Ge in place of Si at the interface of TiSi(010) on Si(110), 1.59×10¹⁴ per cm²
functional: r2SCAN meta-GGA
remark: an idealized interface; this method failed its lab check
shift of the electron barrier (doped less clean): 0.00 eV

hexagonal Zr (0001) on monoclinic Ga$_2$S$_3$ (010)
functional: r²SCAN+rVV10
shortest distance across: 2.50 Å

largely disordered Au$_3$Lu on an a-Al$_2$O$_3$ substrate, with 4.5 O/nm² at the interface
functional: r2SCAN meta-GGA
remark: a learned potential made the glass; this method failed its lab check
effective work function: 4.506 eV

Zr(0001) on ScN(001) (rock salt structure)
functional: r²SCAN+rVV10
spacing: 2.30 Å

trigonal La$_2$O$_3$ (0001)/hexagonal YSF (0001) junction
functional: r²SCAN+rVV10 with HSE06 band edges
valence offset (film less substrate): -0.37 eV
conduction offset (film less substrate): 1.37 eV

a-Si$_{0.6}$Ta$_{0.4}$O$_{1.89}$N$_{0.21}$/4H-SiC gate stack
functional: r²SCAN with hybrid band edges
remark: a learned potential made the glass
hole barrier: 2.111 eV

MnP-type NiGe (111)/Au (001) interface
functional: r²SCAN+rVV10
work of separation: 2.26 J/m²
work of adhesion (at most twice the metal's surface energy): 2.26 J/m²
spacing: 1.88 Å

hexagonal NbN (10-11) on SiO$_2$ (100) (P4$_1$2$_1$2)
functional: r²SCAN+rVV10
shortest distance across: 1.97 Å

chalcopyrite CuAlTe$_2$ (110)/cubic BAs (110) junction
functional: r²SCAN+rVV10 with HSE06 band edges
valence offset (film less substrate): -0.33 eV
conduction offset (film less substrate): 0.02 eV

chalcopyrite AgGaTe$_2$ (101)/chalcopyrite AgAlTe$_2$ (101) junction, lattice match 2
functional: HSE06 hybrid DFT
remark: not checked against measurements
valence offset (film less substrate): 0.23 eV
conduction offset (film less substrate): -0.67 eV

Ir(111) on Si3N4(0001) (β-silicon nitride structure)
functional: r²SCAN+rVV10
spacing: 1.73 Å

As-doped CoSi$_2$/Si(001) interface with a half-filled Co plane (As on Si site), sheet concentration of 1.69×10¹⁴ atoms/cm²
functional: r2SCAN meta-GGA
remark: a nearly equal site gives another shift; the contact is strongly strained; an idealized interface; this method failed its lab check
energy relative to the main interface site (in place of Si, in the interior of CoSi2): 0.96 eV

tetragonal CdSnAs$_2$ (110)/tetragonal ZnSnAs$_2$ (110) junction
functional: r²SCAN+rVV10
remark: not checked against measurements
valence offset (film less substrate): -0.09 eV
conduction offset (film less substrate): -0.37 eV

MoSi2-type OsAl$_2$ (001)/ferroelectric orthorhombic HfO$_2$ (100) junction
functional: r²SCAN+rVV10 with HSE06 band edges
valence offset (film less substrate): 3.53 eV
conduction offset (film less substrate): -1.47 eV

NiGe on Si(111)
functional: r2SCAN meta-GGA
interface energy: 0.43 J/m²

cubic YH$_2$ (111) on orthorhombic BaPdS$_2$ (110)
functional: r²SCAN+rVV10
shortest distance across: 2.65 Å
interface dipole: -0.01 eV

rhombohedral InSe (0001)/orthorhombic Sr$_2$Ge (100) junction
functional: r²SCAN+rVV10 with HSE06 band edges
valence offset (film less substrate): -1.36 eV
conduction offset (film less substrate): -1.01 eV

SrTiO3/LaAl0.5In0.5O3 on BiGa0.75Sc0.25O3(001)
functional: a dielectric-dependent hybrid+SOC
remark: this method failed a lab check: barrier for electrons
electron barrier from the first layer into the second: 2.612 eV

P42/mnm TiO2(100) on C2/m Al2O3(100)
functional: r²SCAN+rVV10
work of separation: 0.70 J/m²
shortest distance across: 1.88 Å
interface dipole: 0.48 eV

Al$_{0.1875}$Ga$_{0.8125}$As$_{0.125}$Sb$_{0.875}$/GaAs$_{0.0625}$Sb$_{0.9375}$, strained to InAs (001)
functional: HSE06+SOC
electron barrier from the first layer into the second: -0.089 eV
hole barrier from the first layer into the second: -0.100 eV
calculated first layer's gap: 0.737 eV
calculated second layer's gap: 0.548 eV

full-Heusler Co$_2$MnSn (110) on cubic ZnAl$_2$O$_4$ (110)
functional: r²SCAN+rVV10
remark: this method failed a lab check: work of separation
work of separation: 1.45 J/m²

amorphous Ta0.8Si0.2O1.46N0.63 on Si
functional: dielectric-dependent PBE0
remark: a learned potential made the glass; this method failed its lab check
calculated insulator gap: 4.129 eV

cubic ZrN (100) on cubic MnO (100)
functional: r²SCAN+rVV10
shortest distance across: 2.19 Å
interface dipole: -0.14 eV

cubic YH$_2$ (111) on orthorhombic Cd$_2$GeAs$_4$ (100)
functional: r²SCAN+rVV10
shortest distance across: 2.81 Å
interface dipole: -1.63 eV

t-HfO$_2$ (001) on tetragonal Ba$_3$SiO$_5$ (001)
functional: r²SCAN+rVV10
work of separation: 1.37 J/m²
shortest distance across: 1.93 Å
interface dipole: 3.67 eV

K2NiF4-type Sr$_2$TiO$_4$ (001)/TiN (001) interface
functional: r²SCAN+rVV10
remark: this method failed a lab check: a work of adhesion's change between two substrates
work of separation: 0.89 J/m²
work of adhesion (at most twice the metal's surface energy): 0.89 J/m²
contact angle: 120 degrees

VIr on a GaN (10-10) substrate
functional: r²SCAN with HSE06 band edges
remark: this method failed its lab check
electron barrier: 0.62 eV
hole barrier: 2.54 eV

TiSi$_2$ on a Si (111) substrate
functional: r²SCAN with HSE06 band edges
remark: this method failed its lab check
electron barrier: 0.46 eV
hole barrier: 0.66 eV
lab value: TiSi2 on Si: Schottky barrier for electrons = 0.6 eV (n-type), Schottky barrier for holes = 0.51 eV ((100) face, p-type Si, I-V)

MoSSe/HfSe$_2$ heterobilayer
functional: HSE06 with r²SCAN's spin-orbit shift
calculated lower sheet's gap: 1.132 eV
calculated upper sheet's gap: 1.938 eV

WC-type ZrTe (10-10) on orthorhombic SiS$_2$ (010)
functional: r²SCAN+rVV10
shortest distance across: 3.87 Å
interface dipole: 0.24 eV

TaAl3 on Ge(110)
functional: r2SCAN meta-GGA
interface energy: 1.22 J/m²

fluorite-type CoSi$_2$ (111)/CoAl (110) interface
functional: r²SCAN+rVV10
work of separation: 3.56 J/m²
work of adhesion (at most twice the metal's surface energy): 3.56 J/m²
contact angle: 71 degrees
spacing: 1.84 Å